crystal & case & theory & remark & result \\
\hline
InGaZnO4 (R3m) with Al on 25% of the Zn sites (3.1×10²¹ cm⁻³) & crystal with Ga and Zn in separate layers, periodic array of neutral dopants, at the undoped r2SCAN lattice, site symmetry 3m & r2SCAN & not checked against measurements & mean nearest-neighbour distance of aluminum 1.810 Å; min. NN distance of Al 1.808 Å; max. Al NN distance 1.810 Å; displacement of the Al atom from its ideal lattice site 0.00 Å; mean bond distance between the atom to be replaced and its first neighbours in the perfect host crystal 1.987 Å \\
SiGe (F-43m) at a substitutional Al doping level of 2.2×10²⁰ cm⁻³ (Ge-site dopant fraction x = 0.926%) & ordered alloy phase, neutral dopant superlattice, r2SCAN cell parameters of the undoped host, -43m symmetry at the dopant & r2SCAN & not checked against measurements & mean nearest-neighbour distance of aluminum 2.417 Å; displacement of the Al atom from its ideal lattice site 0.00 Å; mean bond distance between the atom to be replaced and its first neighbours in the perfect host crystal 2.402 Å \\